According to LAK on r2SCAN geometries, an O atom (bonded to 2 In and 1 Ga at 1.84 to 2.29 Å) in amorphous In-Ga-O with In:Ga = 1:1 (quenched, defect-free, sample ID 5) (remark: such values missed their lab check; a learned potential made the glass) has a quadrupole coupling C_Q of ¹⁷O of 4.66 MHz.
According to HSE06 on r2SCAN geometries, an O atom (neighbours Ga at 1.91 Å (which has 4 O), Zn at 2.03 Å (4 O), Ga at 2.13 Å (5 O), Ga at 2.21 Å (5 O); 3.1 Å from the defect) at an O vacancy (charge +2; the missing O was bonded to 2 Ga and 1 Zn; nearest metals Zn at 2.2 Å, Ga at 2.4 Å, Ga at 2.9 Å, Zn at 3.3 Å and Ga at 3.3 Å) in amorphous Ga-Zn oxide (Ga:Zn = 5:1) (remark: such values missed their lab check; a learned potential made the glass; includes a lasting rearrangement of the glass; the sign means little, as η is near 1) has a quadrupole coupling C_Q of ¹⁷O of 2.63 MHz and a field-gradient asymmetry η of 0.95.
At the LAK on r2SCAN geometries level, an O atom (bonded to 4 Zn; 2.91 Å from the defect) at an O vacancy holding one H (charge -1; as H on metal; the missing O was bonded to 4 Zn; nearest metals Zn at 1.6 Å, Zn at 1.7 Å, Zn at 1.7 Å, Zn at 2.2 Å and Zn at 3.5 Å) in amorphous Ga-Zn-O with Ga:Zn = 1:5 (remark: such values missed their lab check; a learned potential made the glass; metals trap two of the electrons, and in HSE06 such forms are almost never as stable as charge +1) shows a quadrupole coupling C_Q of ¹⁷O of -1.84 MHz.
According to r2SCAN with semicore states, an O atom (bonded to 1 Ga and 2 Zn at 1.81 to 2.00 Å) in amorphous Ga-Zn-O with Ga:Zn = 1:2 (quenched, defect-free, sample ID 5) (remark: such values missed their lab check; a learned potential made the glass; the sign means little, as η is near 1) has a quadrupole coupling C_Q of ¹⁷O of -4.84 MHz.